DFT results

Task: estimate the r²SCAN result for amorphous indium gallium zinc oxide (In:Ga:Zn = 2:1:1 in atomic ratio) with interstitial oxygen (charge -2, as an oxide ion, with O bonded to In at 2.14 Å, In at 2.19 Å, In at 2.46 Å) (remark: a learned potential made the glass).
Answer: harmonic wavenumber of the highest localised defect vibration (host immobilised) 462 cm^-1 and q_Bader of that O -1.31 e

Q: What does r²SCAN give for the O-site Cl dopant in amorphous InGaZnO (In/Ga/Zn = 4/1/1) (charge +1, as a chloride ion, with Cl bonded to Zn at 2.42 Å, In at 2.53 Å, In at 2.64 Å, In at 2.85 Å) (remark: a learned potential made the glass)?
A: The harmonic wavenumber of the highest localised defect vibration (host immobilised) is 280 cm^-1 and the q_Bader of that Cl is -0.65 e.

Task: estimate the r²SCAN result for fluorine incorporated in place of oxygen in the amorphous InGaZnO4 network (charge -1, as a fluoride ion, with two electrons trapped near it, with F bonded to Zn at 2.07 Å, Zn at 2.13 Å, Zn at 2.21 Å, Zn at 2.23 Å) (remark: a learned potential made the glass; the ion has left its site, so it's more like an interstitial near a neutral vacancy).
Answer: harmonic wavenumber of the highest localised defect vibration (host immobilised) 345 cm^-1 and q_Bader of that F -0.81 e

Q: What does r²SCAN give for interstitial O in amorphous Ga-Zn-O with an Ga/Zn atomic ratio of 5/1 (charge -2, as an oxide ion, with O bonded to Ga at 1.88 Å, Ga at 1.96 Å, Zn at 2.01 Å) (remark: a learned potential made the glass)?
A: The harmonic wavenumber of the highest localised defect vibration (host immobilised) is 610 cm^-1 and the q_Bader of that O is -1.33 e.

Q: What does r²SCAN give for interstitial F in amorphous In-Ga-O with an In/Ga atomic ratio of 1/5 (charge -1, as a fluoride ion, with F bonded to Ga at 1.87 Å, Ga at 2.16 Å) (remark: a learned potential made the glass)?
A: The harmonic wavenumber of the highest localised defect vibration (host immobilised) is 484 cm^-1 and the q_Bader of that F is -0.80 e.

Task: estimate the r²SCAN result for one N atom replacing one O atom in amorphous Ga-Zn oxide (Ga:Zn atomic ratio 1:2) (charge -1, as a nitride ion, with N bonded to Ga at 1.88 Å, Zn at 1.93 Å, Zn at 1.95 Å, Zn at 1.96 Å) (remark: a learned potential made the glass).
Answer: harmonic wavenumber of the highest localised defect vibration (host immobilised) 672 cm^-1 and q_Bader of that N -1.52 e

Task: estimate the r²SCAN result for interstitial O in amorphous In-Ga oxide (In:Ga = 2:1) (charge -2, as an oxide ion, with O bonded to Ga at 1.94 Å, In at 2.19 Å, In at 2.35 Å, In at 2.35 Å) (remark: a learned potential made the glass).
Answer: harmonic wavenumber of the highest localised defect vibration (host immobilised) 504 cm^-1 and q_Bader of that O -1.31 e

Q: What does r²SCAN give for fluorine incorporated in place of oxygen in the amorphous Ga2O3 network (charge +1, as a fluoride ion, with F bonded to Ga at 1.83 Å, Ga at 2.15 Å) (remark: a learned potential made the glass)?
A: The harmonic wavenumber of the highest localised defect vibration (host immobilised) is 495 cm^-1 and the q_Bader of that F is -0.78 e.

Task: estimate the r²SCAN result for interstitial Cl in amorphous Ga-Zn-O with an Ga/Zn atomic ratio of 1/5 (charge -1, as a chloride ion, with Cl bonded to Zn at 2.29 Å, Zn at 2.41 Å) (remark: a learned potential made the glass).
Answer: harmonic wavenumber of the highest localised defect vibration (host immobilised) 299 cm^-1 and q_Bader of that Cl -0.69 e

Task: estimate the r²SCAN result for fluorine incorporated in place of oxygen in the amorphous In2O3 network (charge +1, as a fluoride ion, with F bonded to In at 2.13 Å, In at 2.21 Å, In at 2.36 Å, In at 2.57 Å) (remark: a learned potential made the glass).
Answer: harmonic wavenumber of the highest localised defect vibration (host immobilised) 439 cm^-1 and q_Bader of that F -0.81 e

Task: estimate the r²SCAN result for amorphous indium gallium zinc oxide (In:Ga:Zn = 2:3:1 in atomic ratio) with interstitial fluorine (charge -1, as a fluoride ion, with F bonded to Ga at 1.90 Å, In at 2.32 Å, In at 2.39 Å) (remark: a learned potential made the glass).
Answer: harmonic wavenumber of the highest localised defect vibration (host immobilised) 442 cm^-1 and q_Bader of that F -0.80 e

Q: What does r²SCAN give for the O-site F dopant in amorphous InGaZnO (In/Ga/Zn = 3/1/1) (charge -1, as a fluoride ion, with two electrons trapped near it, with F bonded to In at 2.12 Å, In at 2.15 Å, In at 2.30 Å) (remark: a learned potential made the glass)?
A: The harmonic wavenumber of the highest localised defect vibration (host immobilised) is 446 cm^-1 and the q_Bader of that F is -0.81 e.

Task: estimate the r²SCAN result for interstitial O in amorphous In-Ga-Zn oxide (In:Ga:Zn = 5:1:6) (charge -2, as an oxide ion, with O bonded to Zn at 1.98 Å, Zn at 2.07 Å, In at 2.17 Å, In at 2.29 Å) (remark: a learned potential made the glass; in a larger cell the conduction band may take its electrons).
Answer: harmonic wavenumber of the highest localised defect vibration (host immobilised) 483 cm^-1 and q_Bader of that O -1.27 e

Q: What does r²SCAN give for the O-site N dopant in amorphous InGaZnO (In/Ga/Zn = 3/2/1) (charge -1, as a nitride ion, with N bonded to Ga at 1.90 Å, Zn at 1.95 Å, In at 2.19 Å, In at 2.26 Å) (remark: a learned potential made the glass)?
A: The harmonic wavenumber of the highest localised defect vibration (host immobilised) is 637 cm^-1 and the q_Bader of that N is -1.55 e.

Q: What does r²SCAN give for the O-site F dopant in amorphous InGaZnO (In/Ga/Zn = 1/3/6) (charge +1, as a fluoride ion, with F bonded to Zn at 1.99 Å, Zn at 2.08 Å, Zn at 2.17 Å) (remark: a learned potential made the glass)?
A: The harmonic wavenumber of the highest localised defect vibration (host immobilised) is 342 cm^-1 and the q_Bader of that F is -0.79 e.

Task: estimate the r²SCAN result for one Cl atom replacing one O atom in amorphous In-Zn oxide (In:Zn atomic ratio 2:1) (charge +1, as a chloride ion, with Cl bonded to In at 2.54 Å, Zn at 2.55 Å, In at 2.78 Å, In at 2.81 Å, Zn at 2.82 Å) (remark: a learned potential made the glass).
Answer: harmonic wavenumber of the highest localised defect vibration (host immobilised) 236 cm^-1 and q_Bader of that Cl -0.66 e